CdSb<sub>4</sub>Sn<sub>2</sub>Zn (No. 82) | DFT (r2SCAN) | energy of mixing from ZnSnSb2 and CdSnSb2 in the I-42d structure 4.542 meV/atom